| Formula | Symmetry | System | Method | Remark | Result |
|---|---|---|---|---|---|
| BaSr₂TiAl₂O₉ | P-3m1, no. 164 | - | OFR2 | doubtful: it includes the strain energy of another functional's geometry | formation energy referenced to the P-3m1 phases of Sr₃TiAl₂O₉ and Ba₃TiAl₂O₉ 6.985 meV per atom |
| VZnCd₂Ga₃ | C2/m, no. 12 | - | DFT-HSE06 | - | theoretical band gap 0.00 eV |
| Mg₃Pd₄Sb | R-3m, no. 166 | As_Sb center, 1 in 4 | DFT-r2SCAN | - | energy of substitution 0.46 eV |
| ordered SnS₀.₂Se₀.₈(100) slab | I4/mmm, no. 139 | 6.3 Å film | DFT-PBEsol | - | specific surface energy 0.52 J/m2 |
| MgZn2-type KAg₂ | - | - | DFT-r2SCAN | - | cell parameter a 5.802 Å; cell length c 9.913 Å |
| SrAuBi(11-20) slab | P-6m2, no. 187 | 7.2 Å film | DFT-PBEsol | - | electronic DOS in a window of about ±0.2 eV centered on the Fermi energy 0.385 states/eV per atom |
| chalcopyrite silver aluminum selenide | - | Pd_Ag center, 1 in 10 | AM05 | - | theoretical energy gap between occupied and unoccupied states 0.192 eV |
| IrCo₄Ag₃(11-20) slab | P3m1, no. 156 | 4.0 Å film | DFT-HSE06 | doubtful | spin polarization near the Fermi level 26.82 % |
| Sc₂TiB₆(10-10) slab | P6/mmm, no. 191 | 13.9 Å film | r²SCAN+D3(BJ)-ATM | - | electronic DOS in a window of about ±0.2 eV centered on the Fermi energy 0.302 states/eV per atom |
| Mo₂N₃(010) slab | Cm, no. 8 | 12.8 Å film | vdW-DF2 | - | theoretical band gap 0.00 eV |
| Bi₂In₃SbTe₉ | Cm, no. 8 | ultrathin sheet, 1 layer | rVV10 | - | IP 5.43 eV |
| GaAl5N5P | Cm | O substituting for N (site 2 of 5), 1 in 15 | WC | - | theoretical energy gap between occupied and unoccupied states 0.000 eV |
| HfZr₃Ir₄Ni₄ | Cm, no. 8 | - | PET-OMat-S (machine-learned potential) | - | compression modulus 188 GPa |
| MoRh₃Zn₂(110) slab | P4/mmm, no. 123 | 4.0 Å film | r²SCAN+rVV10 | - | specific surface energy 2.52 J/m2 |
| Hf3PdNi2Al3 | P-62m | - | PET-OMat-S (machine-learned potential) | - | polycrystalline shear modulus in the Voigt-Reuss-Hill approximation 51.53 GPa; aggregate Young's modulus Y (VRH) 137.4 GPa; single-crystal elastic constant C11 209.2 GPa; single-crystal elastic constant C12 81.97 GPa; single-crystal elastic constant C13 127.7 GPa; single-crystal elastic constant C33 148.1 GPa |
| VTa₄NbC₆ | P3m1, no. 156 | Ti_V center, 1 in 4 | r²SCAN+rVV10 | - | electronic DOS in a window of about ±0.4 eV centered on the Fermi energy 0.326 states/eV per atom |